transition-state theory on rev-vdW-DF2//r²SCAN+rVV10 predicts that the reaction Ru(EtCp)2 → C14H17Ru* + H* (by C-H scission, on the surface's metal atoms; Ru(EtCp)2 = bis(ethylcyclopentadienyl)ruthenium) at a full inhibitor layer of aniline (bound by aniline → C6H6N* + ½ H2; 3.5 per nm²), less one molecule per cell, on O-precovered W(110) (θ = 0.5 ML, threefold hollows, 2×1 structure) (in-plane cell area 1.70 nm², pressure of the gas 10 Pa) (remark: not checked against measurements; with estimated vibrations) has an Arrhenius E_a of the reaction from the adsorbed state at 250 °C of 1.18 eV, a decadic logarithm of the rate coefficient in s⁻¹ for reaction out of the adsorbed state at 250 °C of 2.1, a log10 of the reverse rate constant in s⁻¹ at 250 °C of 3.7 and a lg of the reactive collision probability at the surface at 250 °C of -7.8. transition-state theory on rev-vdW-DF2//r²SCAN+rVV10 gives the reaction RuO4 → RuO3* + O* at a full inhibitor layer of acetic acid (bound by AcOH → C2H3O2* + ½ H2; 5.6 per nm²), less one molecule per cell, on clean (100) surface of TiN (in-plane cell area 1.78 nm², pressure of the gas 10 Pa) (remark: not checked against measurements; an unconfirmed saddle; its electronic state is in doubt; with estimated vibrations) an Arrhenius E_a of the reaction from the adsorbed state at 250 °C of 0.75 eV, a decadic logarithm of the rate coefficient in s⁻¹ for reaction out of the adsorbed state at 250 °C of 6.0, a log10 of the reverse rate constant in s⁻¹ at 250 °C of 11.7 and a log10 of the forward rate per site in s⁻¹ at 250 °C, ignoring the reverse reaction of 4.2. transition-state theory on rev-vdW-DF2//r²SCAN+rVV10 gives the reaction O-H* + GaMe3 → O-GaMe2* + CH4 (GaMe3 = trimethylgallium) at a full inhibitor layer of aniline (bound by aniline + OH* → C6H6N* + H2O; 4.2 per nm²) on amorphous HfO2 surface bearing 6.7 OH groups per nm² (in-plane cell area 1.19 nm², pressure of the gas 10 Pa) (remark: not checked against measurements; one patch of a glass that a learned potential made; with estimated vibrations) an Arrhenius E_a of the reaction from the adsorbed state at 250 °C of 1.40 eV, a decadic logarithm of the rate coefficient in s⁻¹ for reaction out of the adsorbed state at 250 °C of -5.5, a log10 of the reverse rate constant in s⁻¹ at 250 °C of -8.9, a k_B T² d ln k_des/dT for the gaseous product at 250 °C of 0.01 eV, a log10 of the desorption rate constant of the gaseous product in s⁻¹ at 250 °C of 12.5 and a lg of the reactive collision probability at the surface at 250 °C of -18.3. transition-state theory on rev-vdW-DF2//r²SCAN+rVV10 gives the reaction [C2H3O2]* + CoCp(CO)2 → [C2H3O2]Co(C5H5)(CO)* + CO (CoCp(CO)2 = dicarbonyl(cyclopentadienyl)cobalt) at a full inhibitor layer of acetic acid (bound by AcOH → C2H3O2* + ½ H2; 6.7 per nm²), less one molecule per cell, on clean (111) surface of copper (in-plane cell area 1.48 nm², pressure of the gas 10 Pa) (remark: not checked against measurements; its electronic state is in doubt; with estimated vibrations) an Arrhenius E_a of the reaction from the adsorbed state at 250 °C of 1.88 eV, a decadic logarithm of the rate coefficient in s⁻¹ for reaction out of the adsorbed state at 250 °C of -5.5, a log10 of the reverse rate constant in s⁻¹ at 250 °C of 10.6 and a lg of the reactive collision probability at the surface at 250 °C of -18.5. transition-state theory on optB88-vdW//r²SCAN+rVV10 gives the reaction O-H* + Hf(NMe2)4 → O-Hf(NMe2)3* + HNMe2 (Hf(NMe2)4 = tetrakis(dimethylamido)hafnium) at a full inhibitor layer of (dimethylamino)dimethyl(octyl)silane (bound by SiMe2(nOct)(NMe2) + H* → SiC10H23* + C2H7N; 2.8 per nm²), less one molecule per cell, on amorphous SiO2 surface bearing 4.1 OH groups per nm² (in-plane cell area 1.45 nm², pressure of the gas 10 Pa) (remark: not checked against measurements; one patch of a glass that a learned potential made; the reference layer relaxed to a lower form; the slab has a lower form; with estimated vibrations) an Arrhenius E_a of the reaction from the adsorbed state at 250 °C of 0.62 eV, a decadic logarithm of the rate coefficient in s⁻¹ for reaction out of the adsorbed state at 250 °C of 2.9, a log10 of the reverse rate constant in s⁻¹ at 250 °C of 2.8 and a lg of the reactive collision probability at the surface at 250 °C of -6.1. transition-state theory on r²SCAN+rVV10 gives the reaction Ru(EtCp)2 → C14H17Ru* + H* (by C-H scission; Ru(EtCp)2 = bis(ethylcyclopentadienyl)ruthenium) at a full inhibitor layer of butyltrihydroxysilane (bound by Si(nBu)(OH)3 → SiC4H11O3* + ½ H2; 5.1 per nm²) on clean (0001) surface of ruthenium (in-plane cell area 1.57 nm², pressure of the gas 10 Pa) (remark: not checked against measurements; from a constrained structure, not a true saddle; with estimated vibrations) an Arrhenius E_a of the reaction from the adsorbed state at 250 °C of 4.62 eV, a base-10 logarithm of the Arrhenius A factor for reaction from the adsorbed precursor state in s⁻¹ at 250 °C of 12.8, a decadic logarithm of the rate coefficient in s⁻¹ for reaction out of the adsorbed state at 250 °C of -31.7 and a lg of the reactive collision probability at the surface at 250 °C of -44.3.